{"formula": "MoGaAl", "sg": "P1, no. 1", "xc": "DFT-r2SCAN", "remark": "metallic, and in good metals electrons carry most of the heat", "B/G ratio": 1.88, "longitudinal sound velocity vL [km/s]": 6.14, "S-wave velocity VS [km/s]": 3.42, "average acoustic velocity [km/s]": 3.81, "TD [K]": 459, "minimum lattice thermal conductivity [W/(m·K)]": 1.2}
{"formula": "AuRh(SO4)2", "sg": "C2/m", "xc": "DFT-r2SCAN", "5d orbital population per Au atom (occupied states)": 9.6, "occupied Au 5d band center relative to the valence band maximum [eV]": -1.18, "4d orbital population per Rh atom (occupied states)": 7.3, "occupied Rh 4d band center relative to the valence band maximum [eV]": -2.51, "3p orbital population per S atom (occupied states)": 1.2, "occupied S 3p band center relative to the valence band maximum [eV]": -8.00}